Computed values

Within r2SCAN, GdIrGe in Pnma is found to have a root-mean-square Fermi velocity of 3.05 10⁵ m/s, a plasma frequency along a of 2.16 eV, a plasma frequency along b of 2.08 eV and a plasma frequency along c of 2.59 eV.
LiLaAl in Imma was studied in r2SCAN, where its root-mean-square Fermi velocity equals 4.54 10⁵ m/s, its plasma frequency along a equals 2.90 eV, its plasma frequency along b equals 4.60 eV and its plasma frequency along c equals 3.35 eV.